Calculated properties

When ScAlN2 (R-3m) ((11-20) plane strained biaxially by -1%) is calculated with PBE (remark: doubtful), the CBM effective mass is 0.36 m₀.